Q: What does r2SCAN meta-GGA give for trigonal La₆FeGe₂S₁₄ (101̄0) (P3) (terminated by S over S, La, GeS, LaS, S, La, S, S and Fe)?
A: The averaged surface energy E_surf is 0.63 J/m^2 and the tensile surface stress averaged over both faces and all in-plane directions is 1.1 N/m.

Task: estimate the r2SCAN meta-GGA result for rhombohedral Fe₃Co₂Al₃ (0001) (R3m) (terminated by a half layer of Fe over Al, Co and Al and, on the other side, terminated by a half layer of Fe over Al, Co and Fe).
Answer: averaged surface energy E_surf 2.16 J/m^2 and tensile surface stress averaged over both faces and all in-plane directions 1.5 N/m

Q: What does r2SCAN+rVV10 give for the (110) surface of Ba8As5Se (I-4) (ending in Se over Ba and, on the other side, ending in Ba over As, 2 Ba, As, Ba and As)?
A: The averaged surface energy E_surf is 0.74 J/m^2 and the tensile surface stress averaged over both faces and all in-plane directions is 0.0 N/m.

Task: estimate the r2SCAN meta-GGA result for tetragonal RhAsO₄ (101) (I4₁md) (terminated by As over O and, on the other side, terminated by O over RhO₂).
Answer: averaged surface energy E_surf 1.36 J/m^2 and tensile surface stress averaged over both faces and all in-plane directions -0.4 N/m

Task: estimate the r2SCAN meta-GGA result for NdOs₄P₁₂ skutterudite (211) (terminated by P over NdOs₂ and, on the other side, terminated by P over P, P, P and Os₂P₂).
Answer: averaged surface energy E_surf 1.86 J/m^2 and tensile surface stress averaged over both faces and all in-plane directions -0.2 N/m

Task: estimate the r2SCAN meta-GGA result for full-Heusler Ru₂TiSi (111) (terminated by Ti over Ru and, on the other side, terminated by Ru over Si).
Answer: averaged surface energy E_surf 3.17 J/m^2 and tensile surface stress averaged over both faces and all in-plane directions 3.3 N/m

Task: estimate the r2SCAN meta-GGA result for the (101) surface of Zn3TeS2 (Cc) (ending in Zn over ZnTeS2).
Answer: averaged surface energy E_surf 0.40 J/m^2 and tensile surface stress averaged over both faces and all in-plane directions 0.3 N/m

Q: What does r2SCAN meta-GGA give for monoclinic Ru₂SeS₃ (010) (P2₁) (terminated by SeS over 2 Ru and, on the other side, terminated by 2 S over 2 Ru)?
A: The averaged surface energy E_surf is 1.17 J/m^2, the height of occupied surface states above the valence-band maximum (VBM) is 0.21 eV and the tensile surface stress averaged over both faces and all in-plane directions is 0.3 N/m.

Q: What does r2SCAN+rVV10 give for trigonal BaSr₃Cu₄ (0001) (P3m1) (terminated by Sr over 2 Cu, Sr and Ba and, on the other side, terminated by Sr over 2 Cu and Ba)?
A: The averaged surface energy E_surf is 0.36 J/m^2, the cleavage energy Ecl is 45.6 meV/Å² and the tensile surface stress averaged over both faces and all in-plane directions is -0.1 N/m.

Task: estimate the r2SCAN+rVV10 result for tetragonal Pb₃SnTe₄ (111) (P4/mmm) (terminated by SnTe over PbTe and, on the other side, terminated by PbTe over PbTe and PbTe).
Answer: averaged surface energy E_surf 0.38 J/m^2 and tensile surface stress averaged over both faces and all in-plane directions -0.1 N/m

Task: estimate the r2SCAN meta-GGA result for rhombohedral HgIn (101̄1) (R3̄m) (terminated by In over Hg and, on the other side, terminated by Hg over In).
Answer: averaged surface energy E_surf 0.45 J/m^2 and tensile surface stress averaged over both faces and all in-plane directions 0.2 N/m

Q: What does r2SCAN+rVV10 give for rhombohedral Sn₂TeSe (101̄1) (R3m) (terminated by Sn over Se and, on the other side, terminated by Sn over Te)?
A: The averaged surface energy E_surf is 0.46 J/m^2 and the tensile surface stress averaged over both faces and all in-plane directions is 0.6 N/m.